Simulation summary

(100) Cu1 Ir1 S4 Sn1 surface (Imma), S termination above CuIrS2, from the bulk band edges
functional: r2SCAN
conduction band minimum below the vacuum level: 5.15 eV

chiolite (Na5Al3F14), (100) facet, half a layer of F termination above 2 Na, from the bulk band edges
functional: HSE06
conduction band minimum below the vacuum level: -0.26 eV

(010) Cu3 P1 Se4 surface (Pmn21), Cu2Se2 termination above PSe, from the bulk band edges
functional: r2SCAN
conduction band minimum below the vacuum level: 4.45 eV

(010) olivine-type Na2ZnCl4 surface, half a layer of Na termination above Cl, from the bulk band edges
functional: HSE06
conduction band minimum below the vacuum level: 1.82 eV

(100) Pt1 Sn1 Zr1 surface (F-43m), ZrSn termination above Pt, from the bulk band edges
functional: r2SCAN
conduction band minimum below the vacuum level: 3.29 eV

(001) Be1 Sb2 Sn1 surface (I-42d), half a layer of Sb termination above BeSn, from the bulk band edges
functional: r²SCAN+rVV10
conduction band minimum below the vacuum level: 4.58 eV

(310) ordered CaTe0.2Se0.8 surface (I4/m), Ca termination above Ca3TeSe4, from the bulk band edges
functional: HSE06
conduction band minimum below the vacuum level: 2.36 eV

(110) Ca2 Hf1 O4 surface (Pbam), Ca termination above O, from the bulk band edges
functional: r2SCAN
conduction band minimum below the vacuum level: 0.04 eV

(001) C2 O12 P2 Sn4 surface (P21/c), half a layer of Sn termination above O, from the bulk band edges
functional: HSE06
conduction band minimum below the vacuum level: 3.03 eV

C4H12N2O6V2 (P21/c), (101) surface, ending in half a plane of O2H2 over H (out of VCNH), H (out of COH3), COH2 (out of COH3), VCN (out of VCNH), half a plane of O2H2 and O2H2, from the bulk band edges
functional: r²SCAN+U+rVV10
conduction band minimum below the vacuum level: 3.43 eV

(210) Mg4 Mn1 Se1 Te4 surface (I-4), Mg termination above Mg2MnTe4Se, from the bulk band edges
functional: r²SCAN+rVV10
conduction band minimum below the vacuum level: 3.34 eV

(001) Cu2 Ni1 O5 Si1 surface (C2/m), O termination above 2 Cu, from the bulk band edges
functional: r²SCAN+U
conduction band minimum below the vacuum level: 4.53 eV

(010) C11H10Cl2CuIN2S2 surface (P-1), H termination above S, C and CHS, from the bulk band edges
functional: HSE06
conduction band minimum below the vacuum level: 1.88 eV

(011) CaIrO3-type Fe2O3 surface, O termination above O and O, from the bulk band edges
functional: r²SCAN+U
conduction band minimum below the vacuum level: 5.41 eV
observed: Fe2O3 (α, R-3c): electron affinity 4.5 eV

(11-20) rhombohedral GaF3 surface, half a layer of F termination above half a layer of F and F, from the bulk band edges
functional: r2SCAN
conduction band minimum below the vacuum level: 6.11 eV

Sr2FeTaO6 (P21/c), (10-1) surface, ending in 2 O over O, from the bulk band edges
functional: HSE06
conduction band minimum below the vacuum level: 3.51 eV

(001) Mo2 O8 Zr1 surface (C2/c), O termination above O and O, from the bulk band edges
functional: HSE06
conduction band minimum below the vacuum level: 4.81 eV

(001) Hf3 Ni4 Sb4 surface (I-42m), half a layer of Ni termination above HfSb2, from the bulk band edges
functional: HSE06
conduction band minimum below the vacuum level: 4.04 eV

vysotskite (PdS) (P42/m), (100) surface, ending in Pd over 2 S, from the bulk band edges
functional: HSE06
conduction band minimum below the vacuum level: 5.80 eV

(101) As2 La1 O8 Y1 surface (I-4), La termination above O, from the bulk band edges
functional: r2SCAN
conduction band minimum below the vacuum level: 0.53 eV

(10-12) As1 O6 Sb1 Zn1 surface (P-31c), 2 O termination above O, from the bulk band edges
functional: r2SCAN
conduction band minimum below the vacuum level: 5.83 eV

perovskite KNiF3 (Pm-3m), (100) surface, ending in NiF2 over KF, from the bulk band edges
functional: HSE06
conduction band minimum below the vacuum level: 1.66 eV

Ba2Mg2P3 (C2/m), (001) surface, ending in P over Mg and Ba, from the bulk band edges
functional: r²SCAN+rVV10
conduction band minimum below the vacuum level: 3.97 eV

(01-12) calcite-type ScBO3 surface, half a layer of BO termination above O, from the bulk band edges
functional: HSE06
conduction band minimum below the vacuum level: 2.95 eV

cubic GeTe (Fm-3m), (311) surface, ending in half a plane of Ge over Te, from the bulk band edges
functional: HSE06
conduction band minimum below the vacuum level: 4.12 eV
observed: GeTe (R3m): electron affinity 4.2 eV (2e+20 carriers per cm³, from Al-Al2O3-GeTe junction, tunnelling)

(010) dittmarite-type KMgPO4·H2O surface, K termination above O, from the bulk band edges
functional: r2SCAN
conduction band minimum below the vacuum level: -0.68 eV

(1110) ordered Mg0.6Hg0.4Se surface (I-4m2), Mg3Hg2Se5 termination above Mg3Hg2Se5, from the bulk band edges
functional: r²SCAN+rVV10
conduction band minimum below the vacuum level: 4.81 eV

(101) Nb2 Pt1 Ru1 Sn2 surface (I-42d), half a layer of NbSn termination above Pt, NbSn and Ru, from the bulk band edges
functional: HSE06
conduction band minimum below the vacuum level: 3.60 eV

C10H18O4Sn2 (P-1), (01-1) surface, ending in H over 2 H (out of 3 H), C, half a plane of H, Sn, HC, H (out of 3 H), C, H, 2 H and H, from the bulk band edges
functional: HSE06
conduction band minimum below the vacuum level: 0.90 eV

(110) kesterite-type Cu2ZnSnS4 surface, CuSnS2 termination above S, from the bulk band edges
functional: r2SCAN
conduction band minimum below the vacuum level: 4.90 eV

(10-14) B2 Co1 O6 Sn1 surface (R-3), 2 O termination above CoSnB2O2, from the bulk band edges
functional: HSE06
conduction band minimum below the vacuum level: 3.43 eV

(100) As2 Bi1 O8 Y1 surface (I-4m2), 2 O termination above YBiAs2O4, from the bulk band edges
functional: HSE06
conduction band minimum below the vacuum level: 3.16 eV